{"formula": "Si(111):H (1 H per top Si)", "case": "etch step (*Si)3SiH + I(g) → (*Si)3Si• + HI(g) (I• taking H), 1.15 nm² cell", "xc": "transition-state theory on HSE06-D3(BJ)//r²SCAN+rVV10", "remark": "this method missed its lab check on barriers; semilocal DFT tends to lower or remove radicals' barriers; the products lie above the transition state; the saddle may be that of another motion", "log10 of the rate constant of crossing the barrier in s⁻¹ (from the adsorbed state, 25 °C)": 8.4, "log10 of the rate constant of crossing the barrier in s⁻¹ (from the adsorbed state, 250 °C)": 10.9, "log10 of the rate constant of crossing the barrier in s⁻¹ (from the adsorbed state, 600 °C)": 12.3}
{"formula": "α-cristobalite SiO₂(101) surface with a single-silanol density of 4.9 nm⁻²", "case": "reaction O-H* + RuCp2 → O-Ru(C5H5)* + CpH (first ligand exchange), 1.63 nm² cell", "xc": "transition-state theory on r²SCAN+rVV10", "remark": "this method missed its lab check on barriers; the products lie above the transition state", "log10 of the rate constant of crossing the barrier in s⁻¹ (from the adsorbed state, 100 °C)": -11.8, "log10 of the rate constant of crossing the barrier in s⁻¹ (from the adsorbed state, 200 °C)": -6.7, "log10 of the rate constant of crossing the barrier in s⁻¹ (from the adsorbed state, 300 °C)": -3.3, "log10 of the rate constant of crossing the barrier in s⁻¹ (from the adsorbed state, 400 °C)": -1.0}
{"formula": "Si0.5Ge0.5(100)-(2×1), with one H on each dimer atom", "case": "etch step (*Ge)(*GeH)(*Si)Si(OH) + H2O(g) + H2O(g) → (*GeH)(*Si)Si(OH)2 + *GeH + H2O(g) (H2O breaking the Si-Ge back bond, with a second H2O as the proton's relay), at the Si that starts bonded to O at 1.66, Si at 2.36, Ge at 2.40 and Ge at 2.47 Å, whose 2.40 Å bond breaks, 1.22 nm² cell", "xc": "transition-state theory on HSE06-D3(BJ)//r²SCAN+rVV10 with a ωB97M-V cluster correction", "remark": "r2SCAN+rVV10 missed its lab check on barriers; one random arrangement of the alloy", "log10 of the rate constant of crossing the barrier in s⁻¹ (from the adsorbed state, 25 °C)": -15.5, "log10 of the rate constant of crossing the barrier in s⁻¹ (from the adsorbed state, 250 °C)": -4.3, "log10 of the rate constant of crossing the barrier in s⁻¹ (from the adsorbed state, 600 °C)": 1.7}